DFT results

intermetallic MgInGa2 (space group P4/mmm) by DFT (r2SCAN) → bulk modulus K 53 GPa
Sc5SiSe4 (space group I4/m) by DFT (r2SCAN) → bulk modulus K 83 GPa
potassium selenide K2Se5 (space group C2/m) by DFT (r2SCAN) → bulk modulus K 24 GPa
Sb2Se5 (space group Ama2) by r2SCAN+rVV10 → bulk modulus K 13 GPa
sodium magnesium zinc phosphide Na2MgZnP2 (space group Pna21) by DFT (r2SCAN) → bulk modulus K 52 GPa
ZnBeSiO4 (space group R3) by DFT (r2SCAN) → bulk modulus K 165 GPa
V2SiB2O10 (space group C2) by r2SCAN+U → bulk modulus K 23 GPa
ytterbium aluminum oxide Yb2Al2O5 (space group Pnma) by DFT (r2SCAN) → bulk modulus K 155 GPa
Ag3Cd2In (space group P-3m1) by DFT (r2SCAN) → bulk modulus K 84 GPa
copper cobalt rhodium oxide Cu4Co3RhO8 (space group R-3m) by r2SCAN+U → bulk modulus K 194 GPa
Ba3Sc2Si3Te12 (space group Ia-3d) by r2SCAN+rVV10 → bulk modulus K 41 GPa
Cu6TiGeTa6O22 (space group R-3) by r2SCAN+U → bulk modulus K 219 GPa
Zr4CN3 (space group I4/mmm) by DFT (PBEsol) → bulk modulus K 261 GPa
strontium mercury silicide Sr4HgSi (space group I4mm) by DFT (r2SCAN) → bulk modulus K 24 GPa
barium strontium tin sulfide BaSr3SnS5 (space group P1) by r2SCAN+rVV10 → bulk modulus K 47 GPa
intermetallic Pd5Zn2 (space group I4/mmm) by DFT (LDA) → bulk modulus K 204 GPa